Formula & Space group & Method & Result \\
\hline
tetragonal Hf$_3$Te$_2$ & I4/mmm, no. 139 & r2SCAN+rVV10 & enthalpy of formation -0.71 eV atom⁻¹ \\
cubic Ba$_2$C$_3$Cs$_2$O$_9$ & I2$_1$3, no. 199 & r2SCAN+rVV10 & V/N 17.0 Å³/atom \\